Computed values

r2SCAN meta-GGA run on low-density amorphous InGaZnO4 (5.24 g/cm³), O atom (bonded to 1 In, 1 Ga and 1 Zn; 3.00 Å from the defect) at interstitial H (charge +1; as a hydroxyl; nearest metals Zn at 2.4 Å, In at 2.6 Å, Zn at 2.6 Å, Zn at 2.8 Å and In at 2.9 Å) (remark: such values missed their lab check; a learned potential made the glass) finished: C_Q(¹⁷O) = 4.90 MHz, quadrupolar asymmetry = 0.29